DFT results

We ran r2SCAN on a Si dangling bond (backed by three O) with added CH3 near the interface of SiO2 on Si0.75Ge0.25(110) strained to Si (4.3 Å into the amorphous SiO2 from interface 2) (remark: one site in one model; shallow levels aren't counted; a lower structure may be missing) and found that its stable charge across the gap of Si0.75Ge0.25 is 0.00 e.